Computed values

Crystal; Space group; Method; Transverse elastic wave velocity in the polycrystal [km s⁻¹]; Debye temperature ΘD from the average sound velocity [K]
triclinic Zn4Hg4SeSTe6; P1, #1; PET-OMat-S+D3(BJ) (machine-learned potential); 1.519; 164.2
cubic PbSr3O4; Pm-3m, #221; WC; 2.991; 384.2